When tetragonal Pd5ZnSb (space group P4/mmm, tetragonal) is calculated with r²SCAN, the theoretical band gap is 0.0 eV.
When trigonal PdTeSe (space group P3m1, trigonal) is calculated with HSE, the theoretical band gap is 0.0 eV.
We ran r²SCAN on monoclinic Fe3Pd6Au (space group P21/m, monoclinic) and found that its theoretical band gap is 0.0 eV.
When rhombohedral CsRb2SbCl6 (space group R3, rhombohedral) is calculated with HSE, the theoretical band gap is 4.5 eV.
When trigonal SrSn(AsO4)2 (space group P-3, trigonal) is calculated with HSE, the theoretical band gap is 4.6 eV.
Measurements on BaAg2SnS4 (I222) find a band gap of 1.77 eV (orthorhombic, single crystal). We ran HSE on orthorhombic BaAg2SnS4 (space group I222, orthorhombic) and found that its theoretical band gap is 1.4 eV.
We ran HSE on rhombohedral Bi2PoSe2 (space group R3m, rhombohedral) and found that its theoretical band gap is 0.7 eV.
We ran HSE on orthorhombic Ca3CoAl4O10 (space group Pca21, orthorhombic) and found that its theoretical band gap is 4.0 eV.
When As2Se2S (amorphous) is measured, the optical gap is 1.94 eV. When monoclinic As2Se2S (space group C2/m, monoclinic) is calculated with HSE, the theoretical band gap is 1.1 eV.
When MnTi4N5 (space group I4/m) is calculated with HSE, the theoretical band gap is 0.0 eV.
When tetragonal Zr2Ni2GaSb (space group I-42d, tetragonal) is calculated with HSE, the theoretical band gap is 0.7 eV.
When tetragonal Ca2GeSiN4 (space group I-4, tetragonal) is calculated with HSE, the theoretical band gap is 5.0 eV.
When trigonal Cs2AmBr6 (space group P-3m1, trigonal) is calculated with HSE, the theoretical band gap is 0.7 eV.
When triclinic Tl4Ta2Se11 (space group P-1, triclinic) is calculated with HSE, the theoretical band gap is 1.6 eV.
We ran r²SCAN on tetragonal RbLaSi(CN2)4 (space group I-4, tetragonal) and found that its theoretical band gap is 4.7 eV.
We ran r²SCAN on tetragonal Ho11In6Si4 (space group I4/mmm, tetragonal) (remark: 4f levels left out) and found that its theoretical band gap is 0.0 eV.
When K3NdAs2S8 (space group C2/c) is calculated with HSE (remark: 4f levels left out), the theoretical band gap is 2.8 eV.
When tetragonal SrRuPdGe2 (space group I-4m2, tetragonal) is calculated with r²SCAN, the theoretical band gap is 0.0 eV.
We ran HSE on monoclinic Rb2GeCl4F2 (space group C2/m, monoclinic) and found that its theoretical band gap is 4.5 eV.
We ran r²SCAN on monoclinic Ba4IrAg3 (space group Pm, monoclinic) and found that its theoretical band gap is 0.0 eV.
We ran HSE on monoclinic Cs5Br2Cl3 (space group C2/m, monoclinic) and found that its theoretical band gap is 5.7 eV.
When tetragonal Gd2Sc2Ge2C (space group I4/mmm, tetragonal) is calculated with HSE, the theoretical band gap is 0.0 eV.
When Sr(BH4)2 (space group Pbcn) is calculated with HSE, the theoretical band gap is 7.1 eV.
We ran HSE on triclinic C14H28Al4B2Br14N4 (space group P-1, triclinic) and found that its theoretical band gap is 3.6 eV.
We ran HSE on monoclinic Cs4AuI2Cl (space group P2/m, monoclinic) and found that its theoretical band gap is 3.9 eV.
We ran r²SCAN on Hf3ZrBi2P2 (space group P3m1) and found that its theoretical band gap is 0.0 eV.
We ran HSE on monoclinic Bi3FeO7 (space group P21, monoclinic) and found that its theoretical band gap is 1.4 eV.
We ran HSE on Ca4TiN4 (space group P-1) and found that its theoretical band gap is 2.5 eV.
We ran HSE on monoclinic SbP3O9 (space group Cc, monoclinic) and found that its theoretical band gap is 6.0 eV.
We ran HSE on monoclinic SrMnGe2S6 (space group C2/c, monoclinic) and found that its theoretical band gap is 2.9 eV.
When orthorhombic K2HfTeSe2 (space group Cmcm, orthorhombic) is calculated with r2SCAN+rVV10, the theoretical band gap is 1.3 eV.
When monoclinic Hf2Ti3Si4 (space group P21/c, monoclinic) is calculated with r²SCAN, the theoretical band gap is 0.0 eV.